DFT results

non-crystalline TiO2 with 4.1 surface OH groups per square nanometer, reaction OH* + Hacac → acac* + H2O (Hacac = acetylacetone (enol)), 1.46 nm² cell, gas at 10 Pa
functional: transition-state theory on ωB97M-V//r²SCAN+rVV10
remark: not checked against measurements; one patch of a glass that a learned potential made; with estimated vibrations
E_a for desorption of the gaseous product (Arrhenius, 250 °C): 1.16 eV
log10 of the first-order rate constant for desorption of the gaseous product in s⁻¹ at 250 °C: 5.1

amorphous phase of In-Ga-Zn-O with 5:1:6 cation stoichiometry, O atom (of a hydroxyl; neighbours In at 2.10 Å (which has 4 O), In at 2.26 Å (6 O); H at 0.979 Å; 0.98 Å from the defect) at interstitial H (charge +1; as a hydroxyl; nearest metals Zn at 2.5 Å, Zn at 2.6 Å, In at 2.6 Å, In at 2.6 Å and In at 2.8 Å), 1 eV broadening, energy scale calibrated to ZnO's measured peak
functional: r²SCAN with a full core hole
remark: not checked against measurements; a learned potential made the glass
O K-edge absorption cross section at the 1st of 2 peaks: 1.32 Mb
O K-edge absorption cross section at the 2nd of 2 peaks: 0.44 Mb

gaseous MoBr3, 10 Pa in 100 Pa of N2
functional: unimolecular rate theory on ωB97M-V//PBE0-D3(BJ)
remark: this method missed its lab check on main-group rates
upper-limit log10 k_tot (k_tot in s⁻¹), single-step unimolecular dissociation, all channels, 100 °C: -28.9
upper-limit log10 k_tot (k_tot in s⁻¹), single-step unimolecular dissociation, all channels, 200 °C: -20.2
upper-limit log10 k_tot (k_tot in s⁻¹), single-step unimolecular dissociation, all channels, 300 °C: -14.6
upper-limit log10 k_tot (k_tot in s⁻¹), single-step unimolecular dissociation, all channels, 400 °C: -10.8

hydroxylated (111) surface of bixbyite-type In2O3, bearing 3.4 bridging OH groups per square nanometre, reaction O-H* + O-ZnEt* → (O)2Zn* + C2H6 (later ligand exchange; following O-H* + ZnEt2 → O-ZnEt* + C2H6; the grafted Zn is bonded to one O and one OH of the surface), 1.78 nm² cell
functional: r²SCAN+rVV10
remark: the saddle covers only part of the step
Bader charge of reacting O (TS): -1.27 e
Bader charge of reacting H (TS): 0.34 e
Bader charge of reacting Zn (TS): 1.21 e
Bader charge of reacting C (TS): -0.34 e

α-quartz SiO2(0001) with 9.7 geminal silanols per nm², ordered monolayer of the aminosilane C16H37NSi (O-H* + R-SiMe2(NMe2) → O-SiMe2R* + HNMe2, R = dodecyl), 3.25 molecules per nm², 2 per cell
functional: rev-vdW-DF2
remark: this kind of calculation missed its lab check; such tilts were far too large
avg. tail tilt vs. surface normal: 51.5 deg

amorphous Al2O3 on amorphous InGaZnO4, interstitial H (charge +1; 2.2 Å into the amorphous InGaZnO4 from the interface; nearest its centre are H at 0.0 Å, O at 1.0 Å and O at 1.8 Å) in a stack
functional: PBEsol on HSE06 geometries
remark: atoms' shifts narrowly missed their lab check; one small model of the interface; includes a wider rearrangement of the stack
initial-state O 1s binding energy shift due to the defect, for a single atom 3.5 Å from the defect centre: 0.18 eV
initial-state Ga 2p binding energy shift due to the defect, for a single atom 3.5 Å from the defect centre: 0.10 eV
initial-state O 1s binding energy shift due to the defect, for a single atom 3.6 Å from the defect centre: -0.12 eV
initial-state O 1s binding energy shift due to the defect, for a single atom 3.8 Å from the defect centre: 0.18 eV

reaction Rh(Me-amd)* + H* → Rh* + HMe-amd* on Rh(111), HMe-amd: N,N'-dimethylacetamidine, Me-amd: N,N'-dimethylacetamidinate
functional: r²SCAN+rVV10//rev-vdW-DF2
remark: this method puts whole depositions too far uphill; the slab's lower magnetic state isn't used
ΔE_rxn (species adsorbed separately): 0.15 eV

NiCl2(10-14), reaction Ni* + 2 Cl* + CH3OH(g) → Ni vacancy + NiCl(OCH3)(g) + HCl(g) at a top Ni atom (originally bonded to 5 Cl), 1.44 nm² cell
functional: RPBE//r²SCAN+rVV10
remark: r2SCAN+rVV10 missed its lab check on which materials etch
net reaction energy per atom removed: 1.90 eV

Σ61 (650)[001] symmetric tilt grain boundary in fcc Cu
functional: PBEsol
remark: the same calculation in r2SCAN missed its lab check; a lower structure may exist; may depend on the cell's size
grain boundary energy: 0.527 J/m²

one additional H atom incorporated in an amorphous Ti60Ni40 matrix, mean over cells
functional: r²SCAN on a learned potential's geometries
remark: a learned potential made the glass; too high, as those sites weren't relaxed in DFT
median energy of its other sites above the most stable: 0.54 eV

InGaZnO4 (amorphous), O atom (bonded to 1 Ga and 2 Zn; 2.39 Å from the defect) at an O vacancy (charge 0; the missing O was bonded to 2 Ga and 2 Zn; nearest metals Ga at 1.4 Å, Zn at 1.6 Å, Zn at 2.3 Å, Ga at 2.4 Å and Zn at 3.5 Å)
functional: LAK on r²SCAN geometries
remark: such values missed their lab check; a learned potential made the glass; the sign means little, as η is near 1
oxygen-17 quadrupolar coupling C_Q: 3.85 MHz

tetragonal O3PbTi (space group P4mm), point defect Ni(i)
functional: DD-RSH-CAM
remark: this charge state isn't settled
shortest Ni–O separation, defect charge +3: 1.82 Å
shortest Ni–O separation, defect charge +2: 1.85 Å
shortest Ni–O separation, defect charge +1: 1.98 Å
shortest Ni–O separation, defect charge 0: 1.97 Å

diamond cubic Si, (Au(Si)–F(i)) defect complex, charge 0, spin 1, about Cs symmetry, nucleus: Si with 4 Si at 2.36 Å, 3.72 Å from the atom with the most spin, mean of 2 alike
functional: DD-PBE0 on HSE06 geometries
remark: the ground state is unsure
atomic spin population (Voronoi partitioning): 0.022 electrons

the aqueous cleavage of the Si-N bond of Si(NH2)2(OH)-NHSiH3 (a cluster model of silicon nitride) by acid hydrolysis with H3O⁺, 3 further explicit waters, etchant at 1 mol/L, associative path
functional: ωB97M-V/C-PCM//B3LYP-D4
remark: this method missed its lab check
Gibbs energy change ΔG for forming the prereaction complex from the separated reactants at 25 °C: -23.9 kJ/mol
G(TS1) − G(separated reactants) for Si–O formation at 25 °C: -5.6 kJ/mol
G(first intermediate, adduct) − G(separated reactants) at 25 °C: -21.0 kJ/mol
Gibbs energy ΔG at 25 °C of transition state 2 (3 hydrogen transfers) referenced to infinitely separated reactants: -1.0 kJ/mol
Gibbs energy ΔG of the 2nd intermediate (addition complex) relative to the infinitely separated reactants at 25 °C: -65.6 kJ/mol
Gibbs free energy of TS3 (Si-O bond formation) relative to the separated reactants at 25 °C: -20.7 kJ/mol

the gas-phase dissociative ionization e⁻ + TaMeCl2 → TaMeCl⁺ + Cl + 2 e⁻
functional: ωB97M-V//ωB97X-D3(BJ)
remark: not checked against measurements; a ground state's spin is unsure
E_th (thermochemical, 0 K): 12.12 eV

gas-phase dissociation NiCpH⁺ (rearranged) → NiH + Cp⁺
functional: ωB97M-V//ωB97X-D3(BJ)
remark: not checked against measurements; unsure, as CCSD(T) disagrees
dissociation energy at 0 K: 4.07 eV

As2Se3 (space group C2/m), point defect Ta(i)
functional: HSE06
remark: a lower state may be missing; the guest may have taken a host atom's site; a further charge may be stable; this method missed its lab check
most positive stable charge state: 3 e

HCOOH(ads) → COOH(ads) + H(ads) on Mo(110) at a Cl precoverage of 5.3 nm⁻², 1.12 nm² cell
functional: r²SCAN+rVV10//rev-vdW-DF2
remark: the same calculation in rev-vdW-DF2 missed its lab check on clean surfaces' barriers; the barrier may be too high, as the path starts above the reactants' lowest state; the layer rearranges into a higher form than its reference, and a lower one may exist; any barrier to entering the layer is left out
energy of the activated complex relative to the reactant in the gas phase: -0.94 eV

Ta4N5 (space group I4/m), Co on N's site, the lowest of the inequivalent sites
functional: RPBE on r²SCAN geometries
remark: not checked against measurements
Co impurity formation energy, referenced to bulk Co and N2: 2.79 eV

antipolar Pbca-HfO2 with 6.25% of the host cations replaced by silicon, clamped to the polar phase's (001) plane at -3% biaxial strain, in its own lowest orientation, one quasi-random Hf30Si2O64 cell
functional: r²SCAN+rVV10
Q_Bader(Si), mean: 3.28 e
Q_Bader(Hf), mean: 2.73 e
Q_Bader(O), mean: -1.38 e

polar orthorhombic (Pca21) Hf0.5Zr0.5O2 with Si on 3.12% of the cation sites and uncompensated vacancies on 3.12% of the O sites, stress-free, one quasi-random Zr16Hf15SiO62 cell, single domain, axis 1 the long one and 3 along the polarization as counted from fluorite
functional: LDA
remark: not checked against measurements
piezoelectric charge constant d33: -2.5 pm/V
piezoelectric charge constant d31: -1.3 pm/V
piezoelectric charge constant d32: -3.1 pm/V
piezoelectric charge constant d15: -0.8 pm/V
piezoelectric charge constant d24: 7.9 pm/V
thin-film piezoelectric coefficient d33,f along c, substrate-clamped: -3.89 pm/V

HfO2 (space group Pca21), (V(O)–V(O)) defect complex, charge +1, spin 1/2, on the O site with 3 Hf at a mean 2.10 Å and the O site with 4 Hf at a mean 2.18 Å, about C1 symmetry, nucleus: Hf with 5 O at 2.03 to 2.22 Å, 3.85 Å from the atom with the most spin
functional: PBEsol on HSE06 geometries
remark: hardly checked against measurements for such a metal; the electron may be partly the host's own; the orbital term is left out, and may be large; the isotropic part lacks core polarization
isotropic component of the ¹⁷⁷Hf hyperfine tensor: 42.1 MHz
b(¹⁷⁷Hf) in A∥ = a + 2b: 7.37 MHz

reaction C2H3(g) + e⁻ → CH2(g) + CH⁻(g), parent molecule: vinyl radical
functional: r²SCAN-D4//ωB97X-D3(BJ)
remark: not checked against measurements
E_th (thermochemical, 0 K): 5.58 eV

ordered Hf0.5Zr0.5O2 (space group Pc), (La(Hf)–H(i)) defect complex, polar orthorhombic phase, Hf and Zr in alternate (001) planes, charge 0, C1 symmetry, local vibrational mode: the highest of 2, mainly a stretch of O-H
functional: r²SCAN
remark: the neighbours' giving way would lower it by roughly 1%
v = 0 → 1 transition wavenumber in this mode's one-dimensional anharmonic potential: 3391 cm⁻¹
anharmonic first-overtone frequency: 6586 cm⁻¹
anharmonically corrected fundamental band position after H-to-D exchange: 2503 cm⁻¹
anharmonicity-corrected H/D isotopic wavenumber ratio: 1.355
percentage change in wavenumber from harmonic to anharmonic: -5.2 %